{"formula": "the reaction Cu(P(CH3)3)(acac)(g) + 34 Al(CH3)2Cl(g) → CuAl2(s) + 15 AlH(CH3)2(g) + 17 Al(CH3)Cl2(g) + P(CH3)3(g) + CH2CCHCCH(g) + 3/2 C2H2(g) + 2 CO(g) + 16 CH3(g)", "case": "acac: acetylacetonate", "xc": "rev-vdW-DF2", "remark": "this method missed its lab check, putting depositions too far uphill", "ΔE_elec of reaction [eV]": 50.70, "Gibbs reaction energy at 200 °C, all gases at 1 bar each [eV]": 35.09, "Gibbs reaction energy at 300 °C, all gases at 1 bar each [eV]": 32.57, "Gibbs reaction energy at 400 °C, all gases at 1 bar each [eV]": 30.03}
{"formula": "an isolated pair of neutral Cu and Ir atoms", "case": "lowest electronic state found, relative to the separate atoms", "xc": "scalar-relativistic ωB97M-V", "remark": "not checked against measurements", "interatomic potential at 0.35 Å [eV]": 7828.4, "interatomic potential at 0.4 Å [eV]": 5298.3, "interatomic potential at 0.45 Å [eV]": 3716.4, "interatomic potential at 0.5 Å [eV]": 2672.4, "interatomic potential at 0.6 Å [eV]": 1414.0, "interatomic potential at 0.7 Å [eV]": 765.6}
{"formula": "α-quartz silicon(IV) oxide", "sg": "P3₂21", "case": "substitutional antimony impurity at the silicon site (Sb_Si), spin state with total moment 1 μB for defect charge 0 and 0 μB for defect charge -1, metastable form of the defect at charge 0", "xc": "HSE06", "remark": "such energies were too low in their lab check", "vertical photoluminescence energy for electron capture at charge 0 [eV]": 2.13, "vertical optical transition energy for electron ionization at q = -1 [eV]": 5.08, "Eem for hole capture at q = -1 (vertical, if radiative) [eV]": 2.74, "vertical photoionization energy for hole emission from charge state 0 [eV]": 5.69}
{"formula": "HfCl4 adsorbed on fluorinated bixbyite Y2O3(111), with 3.1 bridging F per nm²", "case": "coverage 0.52 per nm², intact", "xc": "ωB97M-V//r²SCAN+rVV10", "remark": "not checked against measurements; partly dissociated, with a bond stretched by over 18%", "adsorption energy (negative if bound) [eV]": -3.37}
{"formula": "interstitial H in amorphous Ga-Zn oxide (Ga:Zn = 1:5)", "case": "mean over sites", "xc": "DD-PBE0", "remark": "a learned potential made the glass; leaves out levels buried in the valence band, so may be too shallow", "EKS − E_CBM for the occupied H level, q = -1 [eV]": -3.11}
{"formula": "anatase TiO₂ with 3 Ti replaced by Ga plus 1 Ga interstitial per 16 f.u.", "case": "lowest in energy of the arrangements tried, cell shape and volume relaxed, space group P1, parent anatase cell axes with a ≤ b", "xc": "r²SCAN+rVV10", "remark": "this method missed its lab check; the cell is polar, so this may be a frozen ferroelectric's response", "soft-mode frequency along the a axis [cm⁻¹]": 258, "wavenumber of the soft transverse optical phonon polarised along b [cm⁻¹]": 238, "soft-mode frequency (E ∥ c) [cm⁻¹]": 313, "relative weight of the soft mode in the phonon part of the permittivity (E ∥ a)": 0.35, "soft-mode dielectric strength normalised to the sum over all polar phonons (E ∥ b)": 0.21, "Δε_soft/ε_ion along c": 0.09}
{"formula": "gas-phase dissociative electron attachment e⁻ + Si(OH)(OEt)3 → Si(OEt)3 + OH⁻", "xc": "PBE0-D3(BJ)//ωB97X-D3(BJ)", "remark": "not checked against measurements", "thermodynamic threshold energy at 0 K [eV]": 4.06}
{"formula": "beryllium monoxide", "sg": "P6₃mc", "case": "I1 stacking fault on (0001), εxx = εyy = +2%, with x and y in the plane", "xc": "r²SCAN", "expansion normal to the fault plane [angstrom]": 0.008, "electron potential-energy step across the fault, towards the cation face [eV]": -0.166}